RPBE//rev-vdW-DF2 predicts that the reaction MoOCl4(g) + 4 Zn(C2H5)2(g) → Mo(s) + 4 Zn(C2H5)Cl(g) + 7/2 C2H4(g) + CO(g) + 3 H2(g) (remark: this method missed its lab check, putting depositions too far uphill) has a reaction energy (electronic) of 1.38 eV, a Gibbs reaction energy at 200 °C, all gases at 1 bar each of -3.64 eV, a Gibbs reaction energy at 300 °C, all gases at 1 bar each of -4.52 eV and a Gibbs reaction energy at 400 °C, all gases at 1 bar each of -5.40 eV. r²SCAN+rVV10//rev-vdW-DF2 predicts that the reaction 1/2 [RuF5]2(g) + 5/6 B2H6(g) → Ru(s) + 5/3 BF3(g) + 5/2 H2(g) (remark: this method missed its lab check, putting depositions too far uphill) has a reaction energy (electronic) of -8.32 eV, a Gibbs reaction energy at 200 °C, all gases at 1 bar each of -10.27 eV, a Gibbs reaction energy at 300 °C, all gases at 1 bar each of -10.62 eV and a Gibbs reaction energy at 400 °C, all gases at 1 bar each of -10.97 eV.